Calculated properties

crystal & space group & method & result \\
\hline
monoclinic CsTlZnCl$_4$ (cesium thallium zinc chloride) & P2$_1$/m, no. 11 & r2SCAN+rVV10 & conduction-band effective mass along a 0.52 m₀; m$_e$*[010] 0.52 m₀; electron effective mass perpendicular to the ab plane 7.0 m₀ \\
trigonal RbSrCrCl$_6$ (rubidium strontium chromium chloride) & P$\bar{3}$1c, no. 163 & r2SCAN+U+rVV10 & effective mass of electrons in the (001) plane 28 m₀; electron effective mass along the c axis 30 m₀ \\
C6H18F4GeP2 & P21/c & r2SCAN+rVV10 & m$_e$* (2° from [001]) 1.4 m₀; effective electron mass at 2° to the a* axis 2.1 m₀; m$_e$*[010] 3.1 m₀ \\
AuSb2Xe2F12 & P-1 & r2SCAN+rVV10 & effective mass m$_n$* for electrons 14° away from [01$\bar{1}$] 16 m₀ \\
triclinic C$_{24}$H$_{27}$N$_3$O$_8$SZn & P1, no. 1 & r2SCAN+rVV10 & conduction-band effective mass along a 3.5 m₀; effective mass m$_n$* for electrons 5° away from [01$\bar{1}$] 26 m₀ \\
layered double perovskite La$_2$CuSnO$_6$ & - & r2SCAN meta-GGA & m$_e$*[010] 1.6 m₀; conduction-band effective mass along a 1.7 m₀ \\
tetragonal BaPb$_2$BrF$_5$ & P4/nmm, no. 129 & r2SCAN meta-GGA & effective mass of electrons in the (001) plane 0.53 m₀; electron effective mass along the c axis 0.48 m₀ \\
rhombohedral InSiTe & R$\bar{3}$m, no. 166 & r2SCAN+rVV10 & effective mass of electrons in the (001) plane 0.11 m₀; electron effective mass along the c axis 7.1 m₀ \\
monoclinic K$_2$SiH$_2$F$_4$ & C2/m, no. 12 & r2SCAN meta-GGA & m$_e$* (8° from [100]) 0.92 m₀; m$_e$*[010] 1.1 m₀; conduction-band effective mass at 8° from the normal to the (001) plane 6.5 m₀ \\
trigonal Na$_3$ScBr$_6$ (sodium scandium bromide) & P$\bar{3}$1c, no. 163 & r2SCAN+rVV10 & effective mass of electrons in the (001) plane 28 m₀; electron effective mass along the c axis 13 m₀ \\
monoclinic Li$_2$Np$_2$VS$_6$ (lithium neptunium vanadium sulfide) & C2/m, no. 12 & r2SCAN meta-GGA & m$_e$*[010] 6.6 m₀; m$_e$* (2° from [100]) 7.6 m₀ \\
tetragonal Cs$_2$VBr$_4$ (cesium vanadium bromide) & I4/mmm, no. 139 & r2SCAN+U+rVV10 & effective mass of electrons in the (001) plane 1.0 m₀ \\
monoclinic BiSbO$_3$ & C2/c, no. 15 & r2SCAN meta-GGA & effective mass m$_n$* for electrons 12° away from [10$\bar{1}$] 0.61 m₀; m$_e$*[010] 1.7 m₀; effective mass m$_n$* for electrons 11° away from [101] 1.9 m₀ \\
triclinic KPb$_2$CuF$_8$ (potassium lead copper fluoride) & P$\bar{1}$, no. 2 & r2SCAN meta-GGA & effective mass of electrons at an angle of 4° to the crystallographic b axis 2.5 m₀; conduction-band effective mass at 4° from the normal to the (001) plane 16 m₀ \\
monoclinic Ba$_3$Sb$_2$(PO$_4$)$_4$ & C2/c, no. 15 & r2SCAN meta-GGA & m$_e$* (2° from [001]) 3.7 m₀; m$_e$*[010] 29 m₀; effective electron mass at 2° to the a* axis 38 m₀ \\
triclinic ZrS$_2$IBr & P$\bar{1}$, no. 2 & r2SCAN+rVV10 & effective mass m$_n$* for electrons 14° away from [1$\bar{1}$$\bar{1}$] 2.1 m₀; effective mass m$_n$* for electrons 18° away from [1$\bar{1}$1] 3.2 m₀; effective mass m$_n$* for electrons 9° away from [11$\bar{1}$] 13 m₀ \\
tetragonal MgFeCrO$_4$ (magnesium iron chromium oxide) & P4$_1$22, no. 91 & r2SCAN+U & effective mass of electrons in the (001) plane 12 m₀; electron effective mass along the c axis 16 m₀ \\
monoclinic Rb$_3$CdPu$_2$O$_9$ (rubidium cadmium plutonium oxide) & Cm, no. 8 & r2SCAN meta-GGA & m$_e$*[010] 4.7 m₀; effective electron mass at 5° to the a* axis 18 m₀ \\
Cs3GaU3S8 & R-3m & r2SCAN+rVV10 & effective mass of electrons in the (001) plane 4.7 m₀ \\
triclinic C$_{14}$H$_8$Ag$_2$N$_8$ & P$\bar{1}$, no. 2 & r2SCAN+rVV10 & m$_e$* (20° from [001]) 0.87 m₀; m$_e$* (15° from [100]) 2.4 m₀; effective electron mass at 19° to the b* axis 3.1 m₀ \\
monoclinic TlCd$_2$InF$_8$ (thallium cadmium indium fluoride) & P2/m, no. 10 & r2SCAN meta-GGA & m$_e$* (2° from [001]) 0.63 m₀; effective electron mass at 2° to the a* axis 0.68 m₀; m$_e$*[010] 1.2 m₀ \\
monoclinic KMnHP$_3$O$_{10}$ & C2/c, no. 15 & r2SCAN+U & electron effective mass along the c axis 0.59 m₀; m$_e$*[010] 0.66 m₀ \\
CsMnBr3 & P63/mmc & r2SCAN+U+rVV10 & effective mass of electrons in the (001) plane 2.5 m₀; electron effective mass along the c axis 17 m₀ \\
hexagonal K$_2$PdO$_3$ (potassium palladium oxide) & P6$_3$/mcm, no. 193 & r2SCAN meta-GGA & effective mass of electrons in the (001) plane 7.0 m₀; electron effective mass along the c axis 1.4 m₀ \\